DFT results

Hg at the Zn position (site 2 of 5) in CaYZn10 in Pmmm, orthorhombic (1 in 20) was studied in DFT-LDA, where its density of states within about 0.4 eV of the Fermi energy equals 0.326 states/eV per atom. Within PBEsol+SOC, IrCo2Ga in F-43m, cubic is found to have a calculated band gap of 0.0 eV. Sn at the Ga position (site 3 of 3) in ordered Ga0.5Al0.5Sb in Pmm2, orthorhombic (1 in 6) was studied in HSE06 hybrid DFT, where its calculated largest energy gap near the Fermi level equals 0.880 eV and its calculated highest occupied to lowest unoccupied eigenvalue gap equals 0.000 eV. Within DFT (PBEsol), Hg2MgBe2Se3Te2 in Cm, monoclinic is found to have a heat of formation of -0.4 eV atom⁻¹.